Computed values

[PET-MAD-S 1.6 (machine-learned potential)] F6GaGeTl in P3: cell volume per atom = 17.1 Å^3/atom